{"compound": "Zr₂RuN", "space_group": "Immm", "method": "rMS-RPBEl", "density of states within about 0.2 eV of the Fermi level [states/eV per atom]": 0.927, "mean Fermi velocity [10⁵ m/s]": 2.625}
{"compound": "VRh₃As₄", "space_group": "Pm", "method": "MACE-MPA-0 (machine-learned potential)", "shear modulus (Hill average) [GPa]": 61.77, "Young's modulus (Hill average) [GPa]": 162.7, "Poisson's ratio (Hill average)": 0.317, "longitudinal speed of sound in a polycrystal [km/s]": 5.185, "transverse speed of sound in a polycrystal [km/s]": 2.682, "elastic Debye temperature [K]": 355.2}
{"compound": "TaTiRu2", "space_group": "Pmma", "system": "+1.5% biaxial strain in the (010) plane", "method": "DFT (PBEsol)", "volume [Å³ per atom]": 15.3}
{"compound": "AuCo₄Ta", "space_group": "F4̄3m", "method": "r2SCAN meta-GGA", "density of states within about 0.2 eV of the Fermi level [states/eV per atom]": 1.032, "spin polarisation near the Fermi level [%]": -65.87, "largest spin moment on one atom [μB]": 1.763}